{"formula": "(100)-oriented Ca2InIr2 surface", "sg": "P4/mbm, no. 127", "case": "thickness t = 6.9 Å", "xc": "PET-OMAD-S (machine-learned potential)", "surface energy γ [J m⁻²]": 1.12}
{"formula": "Mn3P", "case": "(001) film, about 9 Å thick", "xc": "PBEsol+DMFT", "remark": "not the ground state", "largest lasting magnetic moment of any d shell in the paramagnetic regime [μB]": 3.309, "max. d-shell μ_inst [μB]": 3.517}
{"formula": "As4Cd5Cs2P2Zn3", "sg": "Fmm2, no. 42", "xc": "DFT-HSE06", "computed electronic band gap [eV]": 0.86}
{"formula": "(101)-oriented Co2Fe surface", "sg": "I4/mcm, no. 140", "case": "thickness t = 5.1 Å", "xc": "DFT-PBEsol", "surface energy γ [J m⁻²]": 2.37}
{"formula": "InSe3", "sg": "P1, no. 1", "case": "2D slab, 1-layer slab", "xc": "rVV10", "computed minimum direct band gap [eV]": 0.629}
{"formula": "AlNi2Pt2Si7", "sg": "Fmm2, no. 42", "xc": "MACE-MPA-0 (machine-learned potential)", "volume [Å³/atom]": 15.0}
{"formula": "HgO3Zn2", "sg": "Fdd2, no. 43", "case": "Zn-site Cd (Cd_Zn) (site 1 of 3), 1/8 substitution", "xc": "DFT-r2SCAN", "lattice parameter a [Å]": 6.852, "b lattice parameter [Å]": 20.81, "c lattice constant [Å]": 9.283, "average nearest-neighbor distance at the 4-coordinate dopant site [Å]": 2.201, "ΔV_atom/V_atom [%]": 2.651}
{"formula": "hexagonal H3O3Y", "xc": "N12-SX", "computed minimum direct band gap [eV]": 5.671}
{"formula": "(100)-oriented Br5Cs2MoO surface", "sg": "I4mm, no. 107", "case": "thickness t = 11.2 Å", "xc": "DFT-r2SCAN", "E_vac − E_CBM [eV]": 4.68}
{"formula": "NbS3Te3W2", "sg": "Cm, no. 8", "xc": "r2SCAN+rVV10", "average interlayer spacing [Å]": 6.794}
{"formula": "(100)-oriented CuGaPt2Sr surface", "sg": "I-4m2, no. 119", "case": "thickness t = 4.2 Å", "xc": "HISS", "remark": "doubtful: it includes the strain energy of another functional's geometry", "surface energy γ [J m⁻²]": 1.04}
{"formula": "orthorhombic MgSiN2", "sg": "Pna21", "case": "Na substituting for Mg, 1 in 8", "xc": "DFT-r2SCAN", "lattice parameter a [Å]": 5.292, "b lattice parameter [Å]": 6.491, "c lattice constant [Å]": 5.019, "average nearest-neighbor distance at the 4-coordinate dopant site [Å]": 2.294, "ΔV_atom/V_atom [%]": 1.646}
{"formula": "Cd2S3Se2Zn3", "sg": "R3m, no. 160", "xc": "HSEsol", "computed minimum direct band gap [eV]": 1.586}
{"formula": "GeTaW", "sg": "P31m, no. 157", "case": "Ta-site Zr (Zr_Ta), 1/9 substitution", "xc": "DFT-r2SCAN", "lattice parameter a [Å]": 7.066, "c lattice constant [Å]": 3.342, "average nearest-neighbor distance at the 13-coordinate dopant site [Å]": 2.968, "ΔV_atom/V_atom [%]": 0.905}
{"formula": "CsCl-type CsH", "sg": "Pm-3m", "case": "(110) surface, 10.5 Å film", "xc": "DFT-r2SCAN", "computed minimum direct band gap [eV]": 3.290, "measured": "CsH (Fm-3m): band gap 4.4 eV (at zero pressure)"}
{"formula": "CaNiO3", "sg": "I4/mcm, no. 140", "xc": "DFT-PBEsol", "net spin moment [Bohr magnetons per atom]": 0.08}